{"formula": "BaNaH₃", "sg": "I4/mcm", "case": "gap: HSE06, wavelength: 589, thickness: 500", "xc": "r2SCAN with independent particles and HSE06's gap, at long wavelengths", "zero-frequency IPA refractive index n(0)": 1.93, "independent-particle birefringence Δn in the long-wavelength limit": 0.040}
{"formula": "CoTeSe", "sg": "P2/m", "xc": "r²SCAN", "net magnetization [μB/atom]": 0.33}